Simulation summary

Within MS2, MoBr$_2$Cl$_2$ (C2/m) (remark: doubtful: it includes the strain energy of another functional's geometry) is found to have an enthalpy of mixing ΔH$_{mix}$ from the C2/m end members MoBr$_4$ and MoCl$_4$ of -10.49 meV/atom.